formula, symmetry, system, functional, remark, result
Co4AgFe, Pmm2, -, OFR2, doubtful: it includes the strain energy of another functional's geometry, formation energy 0.19 eV per atom
Sn4PtNiFe2V4, No. 82, -, SCAN0, -, calculated smallest direct gap 2.025 eV
Mo6US8, No. 148, +1% biaxial strain in the (10-10) plane, PBEsol+D3(BJ)-ATM, -, calculated band gap 0.00 eV
Tb2Ba3O5Cl2, No. 139, -1.2% biaxial strain in the (110) plane, r²SCAN, -, net magnetic moment 1.00 μB per atom